Computed values

thortveitite-type indium germanate (+2.4% biaxial strain in the (010) plane) was studied in PET-MAD-S 1.6 (machine-learned potential), where its energy relative to the unstrained cell equals 9.662 meV/atom and its mean in-plane stress, positive in tension equals 5.030 GPa. Within PBEsol, CoAgCu (Imm2) (at 6 GPa) is found to have a density of states within about 0.2 eV of the Fermi level of 1.339 states/eV per atom, a mean Fermi velocity of 2.303 10⁵ m/s, a spin polarisation near the Fermi level of -75.85 % and a largest spin moment on one atom of 1.530 μB.